Calculated properties

At the r2SCAN on r2SCAN+rVV10 geometries level, a surface Ru atom (bonded to O and 9 Ru, and to Mo of the adsorbate; 1.2 Å below the adsorbate-free surface's top heavy atom; one of 2 alike) beside reacted Mo(C6H6)2 (split into C6H6Mo (on O and Ru) and C6H6 (with no bond to the surface)) on (0001) face of ruthenium with 25% of its hcp hollows filled by oxygen in a 2×2 superstructure (at a coverage of 0.99/nm²) (remark: other products may be lower) shows a net Bader charge of the ruthenium atom in the ground state of 0.04 e and a net Bader charge of the core-ionized ruthenium atom, core-hole charge included of -0.26 e.